DFT results

crystal & case & method & remark & segregation energy relative to a substitutional site in bulk IrAl (negative = favorable segregation) [eV] \\
\hline
Mn_Al at the Σ5 (310)[001] STGB of CsCl-type IrAl & solute swapped for an Al atom 1.3 Å from the plane of the boundary, one per 0.85 nm² of boundary area & DFT (r2SCAN) & not checked against measurements & 0.06 \\